Computed values

With GGA-PBEsol, we obtain for Al4InP3Sb2 in Cm a mixing energy relative to In5P3Sb2 and Al5P3Sb2 in the Cm structure of 12.84 meV/atom.

With GGA-PBE, we obtain for Al3In2P3Sb2 in Cm a mixing energy relative to In5P3Sb2 and Al5P3Sb2 in the Cm structure of 18.00 meV/atom.